| formula | system | theory | remark | result |
|---|---|---|---|---|
| N on O's site in amorphous In-Ga oxide (In:Ga = 1:2) | at an O site originally bonded to Ga at 1.79 Å, Ga at 1.83 Å | HSE06 | a learned potential made the glass; not checked against measurements, and a related check on crystals missed; a single hole may be bound too weakly; one site in one model | effective correlation energy U -0.20 eV |
| an O vacancy near the interface of amorphous HfO2 on monolayer WS2 | 6.1 Å into the amorphous HfO2 from interface 1, at a site bonded to 3 Hf | r2SCAN+rVV10 | one site in one model; includes a wider rearrangement of the stack; not converged with the cell's size; a lower structure may be missing; the same calculation in HSE06 missed its lab check | effective correlation energy U (charge +1) 0.11 eV |
| near-interface V_O, SiO$_2$ on the polar faces of GaN | amorphous SiO$_2$ on GaN(000$\bar{1}$) (N face), interface no. 2, 1.4 Å from the interface into the SiO$_2$, site with 2 Si nearest neighbours | HISS | one site in one model; includes a wider rearrangement of the stack; not converged with the cell's size; the same calculation in HSE06 missed its lab check | effective correlation energy U (charge +1) -2.53 eV |
| an O vacancy near the interface of SiO2 on 4H-SiC(11-20) | 4.0 Å into the amorphous SiO2 from interface 2, at a site bonded to 2 Si | HSE06 | one site in one model; not converged with the cell's size; this method missed its lab check | effective correlation energy U (charge +1) -0.79 eV |
| self-trapped holes (a peroxide at charge +2) in amorphous InGaZnO4 (cooled at 270 K/ps) | on atoms within a few Å of an O site at the top of the valence band, originally bonded to Ga at 1.86 Å, Zn at 1.93 Å, In at 2.09 Å | r2SCAN | a learned potential made the glass; not checked against measurements, and a related check on crystals missed; a single hole may be bound too weakly; one site in one model; the holes would rather be in the valence band | effective correlation energy U 0.07 eV |
| self-trapped holes (a peroxide at charge +2) in amorphous In-Ga oxide (In:Ga = 2:1) | on atoms within a few Å of an O site at the top of the valence band, originally bonded to In at 2.02 Å, In at 2.07 Å, In at 2.14 Å | HISS | a learned potential made the glass; not checked against measurements, and a related check on crystals missed; a single hole may be bound too weakly; one site in one model | effective correlation energy U -1.33 eV |
| N on O's site in amorphous In-Ga-Zn oxide (In:Ga:Zn = 1:4:1) | at an O site originally bonded to Ga at 1.91 Å, Zn at 1.92 Å, In at 2.44 Å | DD-PBE0 | a learned potential made the glass; not checked against measurements, and a related check on crystals missed; a single hole may be bound too weakly; one site in one model | effective correlation energy U -0.01 eV |
| near-interface V_N, Si$_3$N$_4$ on the polar faces of Al$_{0.25}$Ga$_{0.75}$N | amorphous Si$_3$N$_4$ on Al$_{0.25}$Ga$_{0.75}$N(000$\bar{1}$) (N face), interface no. 2, 4.0 Å from the interface into the Si$_3$N$_4$, site with 3 Si nearest neighbours | TASK | one site in one model; the defect moves or rebonds away from this site; the same calculation in HSE06 missed its lab check | effective correlation energy U (charge 0) -1.37 eV |
| V_O defect in the interface region of Al$_2$O$_3$ on Al$_{0.25}$Ga$_{0.75}$N(0001) | amorphous Al$_2$O$_3$ on Al$_{0.25}$Ga$_{0.75}$N(000$\bar{1}$) (N face), interface no. 2, 1.1 Å from the interface into the Al$_2$O$_3$, site with 3 Al nearest neighbours | TASK | one site in one model; the defect moves or rebonds away from this site; the same calculation in HSE06 missed its lab check | effective correlation energy U (charge 0) 2.64 eV |
| oxygen interstitial (O_i) in a-In-Ga-Zn-O with In:Ga:Zn = 4:2:3 | site average | HSE06 (relaxed in HSE06) | a learned potential made the glass; not checked against measurements, and a related check on crystals missed | effective correlation energy U -0.91 eV |
| N on O's site in amorphous Ga-Zn oxide (Ga:Zn = 5:1) | at an O site originally bonded to Ga at 1.84 Å, Ga at 1.86 Å, Zn at 2.03 Å | HSE06 | a learned potential made the glass; not checked against measurements, and a related check on crystals missed; a single hole may be bound too weakly; one site in one model | effective correlation energy U 0.12 eV |
| H_i in the interfacial region of Si$_4$O$_5$N$_2$ on Si(001) | 0.9 Å on the Si side of interface 2, coordinated by 1 N at charge +1 and by 1 Si at charge -1 | TASK | one site in one model; its depth differs with its charge; the same calculation in HSE06 missed its lab check | effective correlation energy U (charge 0) -0.25 eV |
| V_O defect in the interface region of a-HfO$_2$ on a-In$_3$GaZn$_2$O$_8$ | z = 2.0 Å into a-HfO$_2$ (z = 0 at interface 1), bonding neighbors: 2 Hf, 1 Zn | HISS | one site in one model; the carrier is trapped on other atoms nearby; not converged with the cell's size; a lower structure may be missing; the same calculation in HSE06 missed its lab check | effective correlation energy U (charge +1) -0.73 eV |
| O vacancy near the monoclinic-HfO$_2$(001)/amorphous-SiO$_2$ interface | at a depth of 4.6 Å in amorphous SiO$_2$ from interface 2, 2-fold coordinated by Si | HSE06 | one site in one model; not converged with the cell's size; this method missed its lab check | effective correlation energy U (charge +1) -1.08 eV |
| nitrogen substituting for oxygen in amorphous indium gallium zinc oxide (In:Ga:Zn = 2:3:1) | at an O site originally bonded to Ga at 1.86 Å, In at 2.05 Å, Ga at 2.23 Å | HISS | a learned potential made the glass; not checked against measurements, and a related check on crystals missed; a single hole may be bound too weakly; one site in one model; may include the glass's own relaxation | effective correlation energy U -0.34 eV |
| As vacancy near the Al$_2$O$_3$/cation-terminated In$_{0.5}$Ga$_{0.5}$As(001) interface | at a depth of 4.8 Å in In$_{0.5}$Ga$_{0.5}$As from interface 2 with Al$_2$O$_3$, bottom In$_{0.5}$Ga$_{0.5}$As(001) face with cation termination, site with bonds to 2 Ga and 2 In | HSE06 | one site in one model; the defect moves or rebonds away from this site; includes a wider rearrangement of the stack; not converged with the cell's size; this method missed its lab check | effective correlation energy U (charge -2) -0.18 eV |